Simulation summary

According to r²SCAN+rVV10, Li(XeF2)3(AsF6) (P21) has an in-plane electron mass of 2.3 m_e, an electron DOS mass m_de of 3.9 m_e, a 300 K effective density of conduction-band states N_C of 1.9e+20 per cm³, a ΔE to next CB of 0.00 eV, a m_h* of 43 m_e and a m_h* (∥ layers) of 48 m_e. At the r²SCAN+U+rVV10 level, Cs3Mo2Br9 (P6_3/mmc, No. 194) shows an electron eff. mass (ab plane) of 1.9 m_e and a conduction-band effective mass along c of 37 m_e. At the r2SCAN level, La2MgSn9 (P4/mmm, No. 123) shows a closest Mg–Sn contact distance of 3.24 Å, a shortest Sn–Sn distance of 3.24 Å and a closest La–Sn contact distance of 3.35 Å. At the HSE06 level, Pd5SnSe2 (I4/mmm, No. 139) shows a theoretical E_g (with SOC) of 0.00 eV. According to r2SCAN, BaAg2PdF6 (C2/m, No. 12) has a single-crystal elastic constant C11 of 82.9 GPa, a single-crystal elastic constant C12 of 43.3 GPa, a single-crystal elastic constant C13 of 54.3 GPa, a single-crystal elastic constant C22 of 97.5 GPa, a single-crystal elastic constant C23 of 62.2 GPa and a single-crystal elastic constant C33 of 85.3 GPa. According to r2SCAN, ZrAuZn2 (F-43m) has a volume of 17 A^3/atom. According to r2SCAN, Y2AgSi2 (C2/m, No. 12) (remark: metallic, and in good metals electrons carry most of the heat) has a B/G ratio of 1.52, a compressional wave velocity of 5.66 km s⁻¹, a shear wave velocity of 3.35 km s⁻¹, an average sound speed v_avg of 3.71 km s⁻¹, a Debye temperature (Θ_D) of 402 K and a κ_L,min of 0.91 W/(m K). At the r²SCAN+rVV10 shifted to the HSE06 gap level, PdSnSe4 (C2/m, No. 12) shows a theoretical absorption edge offset above E_g of 0.55 eV, a direct absorption edge (α = 10 μm⁻¹) of 1.19 eV, a linear absorption coefficient (direct transitions, 589 nm) of 60 per μm and a limiting efficiency of a 0.5-micrometre-thick solar cell based on the direct absorption spectrum of 6.2 %. According to r²SCAN+rVV10 shifted to the HSE06 gap, Cs3TeO4F (P-43m) has a refractive index in the long-wavelength limit of 1.62, an ion-clamped dielectric constant of 2.61, a real refractive index (589 nm) of 1.64, an Abbe number V_d of 44, a direct absorption edge (α = 1 μm⁻¹) of 5.50 eV and a theoretical absorption edge offset above E_g of 0.41 eV. According to r2SCAN, Ca2NiPtZn (Imm2) has a ρλ along the worst axis of 18.7 ×10⁻¹⁶ Ω m². According to r²SCAN + spin-orbit coupling, CuNbO3 (Pnma) has a valence-band spin splitting of 0.00 meV, an α (VB spin splitting) of 0.00 eV Å, a spin-splitting energy ΔE (CB) of 0.00 meV and a spin-splitting parameter α of the conduction band of 0.00 eV Å. At the r²SCAN+rVV10 level, C9H10 (P2_1/c, No. 14) shows a m_e* of 2.50 m_e. According to HSE06, Hf3GeC2 (P63/mmc) has a theoretical electronic band gap of 0.0 eV. At the r2SCAN level, La3WN5 (I4/mcm) shows a hole effective mass in the ab plane of 0.67 m_e and a m_h* (∥ c) of 4.9 m_e. At the r²SCAN+U level, MnFe(PO4)2 (P2_1/m, No. 11) shows a separation of the two highest valence bands in the VBM spin channel of 0.01 eV. At the r2SCAN level, VCrFe2 (Cmm2) shows a maximum integrated spin magnetization within an atomic sphere of 2.51 μ_B. At the r²SCAN shifted to the HSE06 gap level, trigonal lanthanum scandium borate shows a direct absorption edge (α = 1 μm⁻¹) of 6.67 eV, a theoretical absorption edge offset above E_g of 0.30 eV, a direct absorption edge (α = 10 μm⁻¹) of 7.05 eV, a linear absorption coefficient (direct transitions, 589 nm) of 0.00 per μm and a limiting efficiency of a 0.5-micrometre-thick solar cell based on the direct absorption spectrum of 0.0 %. At the r2SCAN level, Hf2Co2Zn (Immm, No. 71) shows a shear modulus G of 59.1 GPa, an elastic modulus of 157 GPa, a Poisson's ratio of 0.33, a calculated density of 11.6 g/cm³, a bulk modulus of elasticity of 155 GPa and a universal elastic anisotropy (A_U) of 0.43. According to r2SCAN, SrY5In6 (Immm, No. 71) has a Sr 4d projected DOS at the Fermi level (states/eV per Sr atom) of 0.30, an Y 4d projected DOS at the Fermi level (states/eV per Y atom) of 0.70, an In 5s projected DOS at the Fermi level (states/eV per In atom) of 0.047 and an In 5p projected DOS at the Fermi level (states/eV per In atom) of 0.23. According to r2SCAN, V13W3 (Amm2) has an imaginary part of the interband dielectric function at 0.5 eV of 32, an imaginary part of the interband dielectric function at 0.75 eV of 14, an imaginary part of the interband dielectric function at 1 eV of 13, an imaginary part of the interband dielectric function at 1.25 eV of 15, an imaginary part of the interband dielectric function at 1.5 eV of 18 and an imaginary part of the interband dielectric function at 2 eV of 23. At the r²SCAN+rVV10 shifted to the HSE06 gap level, KY2CuBr8 (P-1) shows a refractive index at 589 nm in a direction 40° from the a axis of 1.81, a refractive index at 15° from [001] at a wavelength of 589 nm of 1.86 and a refractive index at 589 nm for light polarized at 15° to b of 1.89. According to r²SCAN+rVV10 shifted to the HSE06 gap, C18H15N3O4 (P-1, No. 2) has a direct absorption edge (α = 1 μm⁻¹) of 3.43 eV, a theoretical absorption edge offset above E_g of 0.01 eV, a direct absorption edge (α = 10 μm⁻¹) of 3.61 eV, a linear absorption coefficient (direct transitions, 589 nm) of 0.00 per μm and a limiting efficiency of a 0.5-micrometre-thick solar cell based on the direct absorption spectrum of 1.5 %. At the r2SCAN level, YRuRh2C (P4/mmm) shows a ΔH_f of -0.4 eV/atom. At the r2SCAN level, LaNi4Cu8 (I4/mmm, No. 139) shows a Drude plasma energy ħΩ_p of 3.56 eV, a Fermi velocity v_F (rms) of 3.67 ×10⁵ m/s, a figure of merit ρ_0λ of 15.1 ×10⁻¹⁶ Ω m², a smallest intraband plasma frequency of 3.45 eV, a maximum plasma frequency of 3.62 eV and a ρλ product along the best axis of 15.0 ×10⁻¹⁶ Ω m². At the r2SCAN level, MnSnS2 (R-3m, No. 166) shows a V_zz at the S nucleus of 3.17 ×10²¹ V/m², an EFG asymmetry parameter η at the S site of 0.00, an absolute value of eQV_zz/h at the sulfur nucleus of 5.32 MHz and a highest nuclear quadrupole resonance frequency of sulfur of 2.66 MHz. At the r²SCAN+rVV10 level, K2Ce3S6 (C2/m, No. 12) shows a net magnetization of 0.071 T and a spin polarization at the Fermi level of 100 %. At the r²SCAN+rVV10 level, CuMoTeO6 (P2_12_12, No. 18) shows a m_h* (∥ layers) of 3.7 m_e, a hole DOS mass m_dh of 3.2 m_e, an effective density of states at the valence band edge at 300 K of 1.5e+20 per cm³, a separation of the two highest valence bands in the VBM spin channel of 0.10 eV and an energy distance to the opposite-spin VBM of 0.48 eV. According to r²SCAN+U, Ni2V4O9 (Cc, No. 9) has a net magnetization of 0.16 T. At the r2SCAN level, Sc2PS (R-3m) shows a mean Bader basin volume V_Bader of Sc of 10.6 Å3, a mean Bader basin volume V_Bader of P of 26.5 Å3 and a mean Bader basin volume V_Bader of S of 25.5 Å3. At the r2SCAN level, Rb2NaHoF6 (Fm-3m, No. 225) shows a B/G ratio of 1.77, a compressional wave velocity of 3.98 km s⁻¹, a shear wave velocity of 2.26 km s⁻¹, an average sound speed v_avg of 2.51 km s⁻¹, a Debye temperature (Θ_D) of 291 K and a κ_L,min of 0.71 W/(m K). According to r2SCAN, BaMnRuAs2 (I-4m2, No. 119) has a ΔH_f of -0.8 eV/atom. According to r2SCAN, SrPbTeO6 (P-31c, No. 163) has an electron DOS mass m_de of 0.46 m_e, a 300 K effective density of conduction-band states N_C of 7.9e+18 per cm³, a ΔE to next CB of 0.57 eV, a m_h* of 6.7 m_e, a hole DOS mass m_dh of 9.4 m_e and an effective density of states at the valence band edge at 300 K of 7.2e+20 per cm³.